First-principles data

PBEsol predicts that Cl substituting for F (1-fold site) in CsSbF4 (space group C2) (1 in 16) has a substitution energy E_sub of 1.96 eV.

MACE-MPA-0 (machine-learned potential) predicts that Mg2AgAlSe4 (space group I-42m) (remark: without LO-TO splitting) has an ω_max(Γ) of 329 1/cm.

PBEsol predicts that a substitutional In impurity at the Sn site (InSn) in Mg9GaSn2 (space group P4/mmm) (1 of 8 replaced) has a density of states within about 0.4 eV of the Fermi energy of 0.386 states/eV per atom.

vdW-DF3-opt2 predicts that the (100) surface of MgTaGe (space group P4/nmm) (11.9 Å thick layer) (remark: doubtful: it includes the strain energy of another functional's geometry) has a surface energy per unit area of 1.78 J/m².

BEEF-vdW gives the (110) surface of CaY8 (space group I4/mmm) (15.0 Å thick layer) (remark: doubtful: it includes the strain energy of another functional's geometry) a surface energy per unit area of 1.09 J/m².

HISS gives ScHfCo2 (space group P4/mmm) a calculated bandgap of 0.00 eV.

r²SCAN+D3(BJ) predicts that a substitutional Sb impurity at the Mo site (SbMo) (site 1 of 2) in BaMo6Te6 (space group P-6) (1 of 12 replaced) has a total spin magnetic moment of the cell of 0.993 μ_B and a maximum site-projected spin moment of 0.165 μ_B.

HSE06 gives a neutral Rb vacancy (VRb) in RbAuZnS2 (space group Cmme) (simulation box of 30 atoms) a calculated maximum gap around the Fermi energy of 2.856 eV and a calculated E_LUMO − E_HOMO of 0.000 eV.

N12-SX predicts that the (100) surface of Tl2TiO3 (space group Pnma) (18.9 Å film) has an E_vac − E_VBM of 5.37 eV.

r²SCAN+SOC gives the (11-20) surface of BaPtGa2 (space group R-3m) (8.6 Å thick layer) an electron work function of 3.19 eV.

HSE06 gives LaIn2ScO6 (space group P1) a mean bond length at the La site for 6-fold coordination of 2.394 Å.

PBEsol predicts that a substitutional Bi impurity at the Te site (BiTe) in SrAgTeF (space group P4/nmm) (1 of 8 replaced) (remark: doubtful) has a total spin magnetic moment of the cell of 0.333 μ_B and a maximum site-projected spin moment of 0.076 μ_B.